| Compound | Space group | System | Theory | Maximum directional lattice thermal conductivity at 300 K from the Boltzmann transport equation with r2SCAN [W/m-K] | Direction-averaged phonon thermal conductivity of the isotopically pure crystal at 300 K from the Boltzmann transport equation with r2SCAN [W/m-K] | Four-phonon contribution to the total scattering rate of heat-carrying phonons at 300 K (BTE, r2SCAN) [%] | Phonon mean free path at which the normalized cumulative κ_L reaches 0.5 (BTE with r2SCAN, T = 300 K) [nm] | κ_lat along the a axis at 300 K from the phonon Boltzmann equation in r2SCAN [W/m-K] | Component of the lattice thermal conductivity tensor along b at 300 K (DFT-r2SCAN, BTE) [W/m-K] |
|---|---|---|---|---|---|---|---|---|---|
| HgBe4Te5 | I-4m2 | temperature: 300 | r2SCAN | 5.57 | 4.39 | 13.7 | 22.5 | 5.57 | 5.57 |
| tantalum iron arsenide (TaFeAs) | No. 216 | temperature: 300 | r2SCAN | 28.19 | 28.24 | 2.0 | 89.5 | 28.19 | 28.19 |